r2SCAN+rVV10 run on CoTi6N4 in Cmcm finished: width of the hyperbolic range of photon energy = 0.00 eV, chroma C* = 3, lightness L* = 76, redness a* = 1, yellowness b* = 2, least plasma energy over polarisations = 2.51 eV
r²SCAN run on K4Nb15O24 in C2/m finished: width of the hyperbolic range of photon energy = 0.00 eV, chroma C* = 7, lightness L* = 66, redness a* = 0.00, yellowness b* = 7, least plasma energy over polarisations = 1.63 eV
r²SCAN run on Bi4As3S in Pm finished: width of the hyperbolic range of photon energy = 0.00 eV, chroma C* = 1, lightness L* = 90, redness a* = -1, yellowness b* = -1, least plasma energy over polarisations = 3.48 eV
r²SCAN run on ScGe2 in Cmmm finished: width of the hyperbolic range of photon energy = 0.00 eV, chroma C* = 2, lightness L* = 80, redness a* = 0.00, yellowness b* = 2, least plasma energy over polarisations = 3.73 eV
r²SCAN run on Tb2MnC4 in Ibam finished: width of the hyperbolic range of photon energy = 0.00 eV, chroma C* = 1, lightness L* = 70, redness a* = -1, yellowness b* = 1, least plasma energy over polarisations = 1.38 eV
r²SCAN run on Hf2NbGe2 in P4/mbm finished: width of the hyperbolic range of photon energy = 0.00 eV, chroma C* = 2, lightness L* = 73, redness a* = 1, yellowness b* = 2, least plasma energy over polarisations = 3.35 eV
r²SCAN run on Na2HgPb in Cmcm finished: width of the hyperbolic range of photon energy = 0.00 eV, chroma C* = 4, lightness L* = 84, redness a* = 1, yellowness b* = 4, least plasma energy over polarisations = 1.16 eV
r2SCAN+rVV10 run on Cu5As2 in Ibam finished: width of the hyperbolic range of photon energy = 0.00 eV, chroma C* = 6, lightness L* = 76, redness a* = -3, yellowness b* = -6, least plasma energy over polarisations = 4.74 eV
r²SCAN run on PrPdGa3 in I-4m2 finished: width of the hyperbolic range of photon energy = 0.00 eV, chroma C* = 2, lightness L* = 75, redness a* = 0.00, yellowness b* = -2, least plasma energy over polarisations = 4.91 eV
r²SCAN run on YMoC2 in Pnma finished: width of the hyperbolic range of photon energy = 0.00 eV, chroma C* = 3, lightness L* = 75, redness a* = 3, yellowness b* = 0.6, least plasma energy over polarisations = 2.65 eV
r²SCAN run on Ta3Ir4Al in P4/mmm finished: width of the hyperbolic range of photon energy = 0.00 eV, chroma C* = 4, lightness L* = 75.6, redness a* = -3, yellowness b* = -3, least plasma energy over polarisations = 5.83 eV
r2SCAN+rVV10 run on LiSn2Te3 in Immm finished: width of the hyperbolic range of photon energy = 0.08 eV, chroma C* = 2, lightness L* = 78, redness a* = -1, yellowness b* = 1, least plasma energy over polarisations = 2.71 eV
r²SCAN run on Nb5W4 in I4/mmm finished: width of the hyperbolic range of photon energy = 0.00 eV, chroma C* = 2, lightness L* = 80, redness a* = 1, yellowness b* = 2, least plasma energy over polarisations = 6.09 eV
r²SCAN run on SrCu2Sb2 in I4/mmm finished: width of the hyperbolic range of photon energy = 0.00 eV, chroma C* = 2, lightness L* = 74.8, redness a* = -1, yellowness b* = 2, least plasma energy over polarisations = 3.26 eV
r²SCAN run on TiMnSn4 in P6_222 finished: width of the hyperbolic range of photon energy = 0.00 eV, chroma C* = 3, lightness L* = 79.5, redness a* = 2, yellowness b* = 1, least plasma energy over polarisations = 2.47 eV
r²SCAN run on Ba2CuGa in R3m finished: width of the hyperbolic range of photon energy = 0.00 eV, chroma C* = 16, lightness L* = 84, redness a* = -4, yellowness b* = 15, least plasma energy over polarisations = 1.96 eV
r²SCAN run on Hf2Hg in I4/mmm finished: width of the hyperbolic range of photon energy = 0.00 eV, chroma C* = 4, lightness L* = 75, redness a* = 1, yellowness b* = -4, least plasma energy over polarisations = 3.09 eV
r2SCAN+rVV10 run on MgP2 in C2/m finished: width of the hyperbolic range of photon energy = 1.51 eV, chroma C* = 9, lightness L* = 62.6, redness a* = 0.00, yellowness b* = 9, least plasma energy over polarisations = 0.67 eV
r²SCAN run on SrYPd in P21/c finished: width of the hyperbolic range of photon energy = 0.00 eV, chroma C* = 10, lightness L* = 79, redness a* = 2, yellowness b* = 10, least plasma energy over polarisations = 1.85 eV
r²SCAN run on MgNiGe in Pnma finished: width of the hyperbolic range of photon energy = 0.00 eV, chroma C* = 11, lightness L* = 77, redness a* = 3, yellowness b* = 10, least plasma energy over polarisations = 3.52 eV
r²SCAN run on PaMg2Rh3 in Cmmm finished: width of the hyperbolic range of photon energy = 0.00 eV, chroma C* = 4, lightness L* = 78, redness a* = 2, yellowness b* = 3, least plasma energy over polarisations = 2.84 eV
r²SCAN run on Ca2La3N4 in C2/m finished: width of the hyperbolic range of photon energy = 0.01 eV, chroma C* = 2, lightness L* = 58, redness a* = 0.00, yellowness b* = 2, share of sunlight that a flat surface absorbs = 75 %
r²SCAN run on LaC in P-1 finished: width of the hyperbolic range of photon energy = 0.00 eV, chroma C* = 21, lightness L* = 72, redness a* = -1, yellowness b* = 21.3, least plasma energy over polarisations = 2.39 eV
r²SCAN run on Ho5Tl4 in P63/mcm finished: width of the hyperbolic range of photon energy = 0.00 eV, chroma C* = 11, lightness L* = 77, redness a* = 3, yellowness b* = 10, least plasma energy over polarisations = 1.81 eV
r2SCAN+rVV10 run on SmCo2B2 in I4/mmm finished: width of the hyperbolic range of photon energy = 0.00 eV, chroma C* = 9, lightness L* = 76, redness a* = -1, yellowness b* = 9, least plasma energy over polarisations = 3.81 eV
r²SCAN run on Fe7Ni3 in P4/mmm finished: width of the hyperbolic range of photon energy = 0.00 eV, chroma C* = 2, lightness L* = 80, redness a* = -1, yellowness b* = -1, least plasma energy over polarisations = 5.89 eV
r²SCAN run on L21 YCu2In finished: width of the hyperbolic range of photon energy = 0.00 eV, chroma C* = 10, lightness L* = 78, redness a* = -7, yellowness b* = 8, least plasma energy over polarisations = 5.00 eV
r²SCAN run on Zr3O in R32 finished: width of the hyperbolic range of photon energy = 0.00 eV, chroma C* = 2, lightness L* = 78, redness a* = 1, yellowness b* = -1, least plasma energy over polarisations = 1.38 eV
r²SCAN run on ZrNbSb in Pnma finished: width of the hyperbolic range of photon energy = 0.00 eV, chroma C* = 4, lightness L* = 77.1, redness a* = 0.00, yellowness b* = 4, least plasma energy over polarisations = 2.63 eV
r²SCAN run on Ru3Sn7 in Im-3m finished: width of the hyperbolic range of photon energy = 0.00 eV, chroma C* = 8, lightness L* = 72.9, redness a* = -4, yellowness b* = -7, least plasma energy over polarisations = 2.79 eV
r²SCAN run on Ta6S in P-1 finished: width of the hyperbolic range of photon energy = 0.00 eV, chroma C* = 2, lightness L* = 80, redness a* = 0.00, yellowness b* = 2, least plasma energy over polarisations = 1.69 eV
r²SCAN run on LaCu4GeP2 in P4/nmm finished: width of the hyperbolic range of photon energy = 0.00 eV, chroma C* = 5, lightness L* = 75, redness a* = -2, yellowness b* = -5, least plasma energy over polarisations = 4.30 eV